Calculated properties

CuCo2As2O8 [P-1] was studied in HSE, where its theoretical HOMO-LUMO gap equals 2.810 eV and its highest spin moment of any atom equals 2.669 μB.
The neutral point defect V(As) (site 1 of 6) in GaAl2As3 [Pm] (24-atom supercell) was studied in HSE, where its theoretical HOMO-LUMO gap equals 0.000 eV.
Within GGA-PBEsol, a neutral N vacancy in GaAlNP [P3m1] (36-atom cell) is found to have a theoretical HOMO-LUMO gap of 0.000 eV.
A neutral Sn-on-Se antisite (next to 3 Ge and 3 Sn) in Sn3Ge4Se2Te5 [Cm] (42-atom cell) was studied in DFT-LDA, where its theoretical HOMO-LUMO gap equals 0.000 eV.